Calculated properties

| Crystal | Space group | Case | Theory | Remark | Result |
|---|---|---|---|---|---|
| orthorhombic Pca2₁ ZrO2 | - | (011) film at +2% biaxial strain, single domain, axis 1 the long one and 3 along the polarization as counted from fluorite | r²SCAN | not checked against measurements | stiffness coefficient C44 82 GPa; stiffness coefficient C55 61 GPa; stiffness coefficient C66 103 GPa |
| gas-phase reaction [Be(NH2)2]2 → 2 Be(NH2)2 | - | - | PBE0-D3(BJ) | not checked against measurements | ΔH_diss(298 K) 211.7 kJ/mol; reaction entropy at 298 K and 1 bar 170 J/(mol K) |
| SiMe3Cl adsorbed on AlN(0001), with NH2 on three in four of the top Al atoms and NH3 on the rest | - | coverage 1.00 per nm², intact | r2SCAN+rVV10 | the slab has an unscreened polarization field | shortest nonbonded Cl···H distance between adsorbate Cl and surface H 2.82 Å; maximum change in Si–Cl bond length upon adsorption 0.013 Å |
| the gas-phase ion-pair formation e⁻ + Si3H8 → Si2H5⁺ + SiH3⁻ + e⁻ | - | - | r2SCAN-D4//ωB97X-D3(BJ) | not checked against measurements | 0 K thermochemical threshold energy 9.54 eV |
| TiN(111), with a full layer of O in the places of the next N, after adsorbing 3.2 F per nm² | - | removal of one surface atom as TiF(g), 0.93 nm² cell | rev-vdW-DF2//r2SCAN+rVV10 | not checked against measurements; a rebuilt layer, which a real surface needn't reach; an upper bound | removal energy of the most easily removed site found, with surface species providing any ligands 8.20 eV |
| low-cristobalite SiO2 (101) facet carrying trimethylsilyloxy groups at 2.4/nm² and OH at 2.4/nm² | - | F atom (in C4F6; bonded to C; F-C 1.31 Å; one of 3 alike) of reacted hexafluorobutadiene (turned into C5H3F6 (with CH3 from the slab, on Si)), coverage 0.61 per nm² | HSE06 ΔSCF on r2SCAN+rVV10 geometries | not checked against measurements; one of several forms of this termination; other products may be lower | F 1s core-level shift relative to F bonded to C in gas-phase C4F6 (heavy-atom neighbor at 1.31 Å) -1.75 eV |
| gas-phase dissociative electron attachment e⁻ + GeH(vinyl) → Ge(vinyl) + H⁻ | - | - | r2SCAN-D4//ωB97X-D3(BJ) | not checked against measurements | 0 K thermochemical threshold energy 2.17 eV |
| substitutional nitrogen impurity (N_O) in amorphous Ga2O3 | - | at an O site originally bonded to Ga at 1.81 Å, Ga at 1.89 Å, Ga at 1.90 Å | HISS | a learned potential made the glass; not checked against measurements, and a related check on crystals missed; one site in one model | (1−/1+) level's depth below the conduction band minimum 1.85 eV; (1−/1+) level relative to the valence band maximum 2.88 eV |
| CN/Mo(110) | - | 1.12 nm² cell | rev-vdW-DF2 | - | work function at a coverage of 6.2 per nm² 5.29 eV; Bader net charge per adsorbed species (mean) at 6.2/nm² -1.19 e; work function at a coverage of 7.1 per nm² 5.31 eV; Bader net charge per adsorbed species (mean) at 7.1/nm² -1.16 e |
| bare Co(0001) slab | - | Cl atom (bonded to 3 Co of the surface; one of 2 alike) of reacted AlCl3 (split into AlCl (on Co) and 2 × Cl (on Co)), coverage 1.19 per nm² | r2SCAN ΔSCF on r2SCAN+rVV10 geometries | its lab check passed, but had no case like this; other products may be lower | chlorine 2p3/2 electron binding energy below the Fermi level after calibration against a single experimental peak 198.66 eV |
| amorphous Ga-Zn oxide (Ga:Zn = 1:5) | - | O atom (neighbours Zn at 1.91 Å (which has 4 O), Ga at 1.94 Å (4 O), Zn at 1.95 Å (4 O), Zn at 2.00 Å (3 O); 2.83 Å from the defect) at an O vacancy holding one H (charge +1; as H on metal; the missing O was bonded to 4 Zn; nearest metals Zn at 1.8 Å, Zn at 1.9 Å, Zn at 1.9 Å, Zn at 2.7 Å and Ga at 3.8 Å) | r2SCAN ΔSCF | not checked against measurements; a learned potential made the glass; without the cell's charged background, about 0.2 eV higher per unit of positive charge | XPS chemical shift ΔEb of the O 1s level relative to its mean in the defect-free film 0.83 eV |
| single gas-phase pair of neutral La and Tl atoms | - | lowest electronic state found, classical scattering by the repulsive part of the potential, by centre-of-mass energy | scalar-relativistic CCSD(T) | not checked against measurements; less sure, as one determinant describes the pair poorly | transport cross-section σtr at E = 1000 eV 2.35 Å²; transport cross-section σtr at E = 3000 eV 1.32 Å² |
| gas-phase oxidative addition Ru(cymene) + H2O → RuH(cymene)(OH) | - | cymene: p-cymene | PBE0-D3(BJ)//ωB97X-D3(BJ) (ωB97X-V for some structures) | the same calculation in ωB97M-V missed its lab check on activation energies | ΔH‡ (298 K, singlet path, vs. separated reactants) 17.4 kJ/mol |
| W(110) (clean surface) | - | reaction MoOCl4 → MoOCl3* + Cl* at a full inhibitor layer of acetic acid (bound by AcOH → C2H3O2* + ½ H2; 7.4 per nm²), 1.48 nm² cell | r2SCAN+rVV10 | not checked against measurements; the inhibitors move aside, over an unknown barrier; the top may be a constrained point on the way into the layer | ETS − E(separated reactants) 0.27 eV |
| Ir(acac)3 adsorbed on Si-terminated IrSi(011) (axes b < a < c) | - | acac: acetylacetonate | r2SCAN+rVV10//rev-vdW-DF2 | the same calculation in rev-vdW-DF2 missed its lab check | chemisorption or physisorption energy (negative if bound) -2.53 eV; formation energy relative to Ir(s), CH4(g), H2O(g) and H2(g) 16.79 eV |
| model native oxide of Cu: Cu2O(100), bridging OH coverage 5.6 per nm² | - | reaction [C5H7O2]* + Ru(tmm)(CO)3 → [C5H7O2]Ru(tmm)(CO)2* + CO (Ru(tmm)(CO)3 = tricarbonyl(trimethylenemethane)ruthenium) at a full inhibitor layer of acetylacetone (enol) (bound by Hacac + OH* → C5H7O2* + H2O; 2.8 per nm²), less one molecule per cell,, 1.43 nm² cell | rev-vdW-DF2//r2SCAN+rVV10 | not checked against measurements; the separated products may be too high | reaction energy from the separated reactants to the separated products 1.24 eV |
| Si–F cleavage reaction of SiH3-F with OH⁻ in water | - | 3 further explicit waters, etchant at 1 mol/L, associative path | DLPNO-CCSD(T)/CBS//B3LYP-D4 plus ωB97M-V/SMD solvation | this method missed its lab check; rough, as its top isn't a saddle | overall free-energy barrier ΔG‡ (25 °C, largest climb from the reactants or any earlier minimum) 32.0 kJ/mol; log10 of the reaction rate per bond in 1/s from the Eyring equation at 25 °C with 1 M etchant 7.2 |
| gas-phase dissociation HfMe(OMe) → Hf(OMe) + CH3 | - | - | B2GP-PLYP-D3(BJ)//ωB97X-D3(BJ) | not checked against measurements | D_0 2.92 eV |
| anatase-type TiO2 with Ti-site co-doping by 1 Mg and 2 Sb per 8 formula units | - | lowest arrangement found, stress-free, space group P2 | r2SCAN+rVV10 | not checked against measurements | effective CN of Sb atoms 6; largest antimony shift from the ideal position 0.01 Å; mean Mg–X distance (X = bonded atom) 2.059 Å; minimum bond length around Mg 2.032 Å; effective CN of Mg atoms 5.9; largest magnesium shift from the ideal position 0.00 Å |
| Mg1 Zr2 | R-3m, rhombohedral | r2SCAN structure | LAK + Boltzmann transport with a constant mean free path | not checked against measurements | transverse orbital magnetoresistance ratio averaged over three axes for field times mean free path of 100 T nm 0.60 %; transverse orbital magnetoresistance ratio averaged over three axes for field times mean free path of 1000 T nm 34 %; longitudinal orbital MR (three-axis average, field × mean free path = 100 T nm) 0.50 %; longitudinal orbital MR (three-axis average, field × mean free path = 1000 T nm) 23 % |
| amorphous In-Ga-Zn oxide (In:Ga:Zn = 2:2:1) | - | O atom (neighbours Zn at 1.91 Å (which has 4 O), In at 2.14 Å (6 O), In at 2.18 Å (5 O), In at 2.25 Å (6 O)), defect-free, quenched sample 1, 1 eV broadening, energy scale calibrated to ZnO's measured peak | LAK with a full core hole on r2SCAN geometries | such values missed their lab check; a learned potential made the glass | O K-edge onset energy (σ = 0.25 Mb) 531.66 eV; absorption-weighted mean photon energy ⟨E⟩ at the O K edge from 528 to 548 eV 538.66 eV; O K-edge NEXAFS peak position (1st of 3) 533.7 eV; O K-edge absorption peak energy (2nd of 3 peaks) 538.5 eV; energy of the 3rd of 3 peaks in the O K-edge XAS spectrum 544.9 eV |
| Ru(0001) surface with a monolayer of hydrogen adsorbed at fcc hollow sites | - | surface Ru atom (bonded to 2 H and 9 Ru; level with the adsorbate-free surface's top heavy atom) beside reacted O3 (split into H2O2 (with H2 from the slab, on Ru) and O (on Ru)), coverage 0.99 per nm² | PBEsol ΔSCF on r2SCAN+rVV10 geometries | other products may be lower | ruthenium 3d5/2 electron binding energy below the Fermi level after calibration against a single experimental peak 279.72 eV; ΔEB(Ru 3d5/2) relative to the substrate line -0.28 eV |
| single gas-phase pair of neutral B and Al atoms | - | lowest electronic state found, positive if the Al end is positive | scalar-relativistic r2SCAN | - | electric dipole moment at an internuclear distance of 0.07 Å -0.76 D; electric dipole moment at an internuclear distance of 0.1 Å -1.20 D; electric dipole moment at an internuclear distance of 0.125 Å -1.45 D; electric dipole moment at an internuclear distance of 0.15 Å -1.60 D; electric dipole moment at an internuclear distance of 0.2 Å -1.53 D; electric dipole moment at an internuclear distance of 0.25 Å -0.60 D |
| bixbyite In2O3 | Ia-3 | interstitial Na, with the pure elements as reservoirs | HSE | a lower state may be missing; not checked against measurements | ΔHf (EF = E_VBM + Eg/2) -0.73 eV; most stable charge state with the Fermi level at midgap 1 e; defect formation energy of the +1 charge state for EF at the valence band edge -2.03 eV |